compound  case  method  remark  log10 of the forward rate constant from the adsorbed state (s⁻¹) at 250 °C
amorphous SiO2 surface bearing 4.1 OH groups per nm²  reaction O-[C5H13O2Si]* + HfCp2Me2 → O-Hf(C5H5)2Me* + [C5H13O2Si]Me (HfCp2Me2 = bis(cyclopentadienyl)dimethylhafnium) at a full inhibitor layer of trimethoxy(propyl)silane (bound by Si(nPr)(OMe)3 + H* → SiC5H13O2* + CH4O; 2.8 per nm²), less one molecule per cell,, in-plane cell area 1.45 nm², pressure of the gas 10 Pa  transition-state theory on HSE06-D3(BJ)//r2SCAN+rVV10  not checked against measurements; a higher saddle may lie on the way; from a constrained structure, not a true saddle; one patch of a glass that a learned potential made; the slab has a lower form; with estimated vibrations  -13.5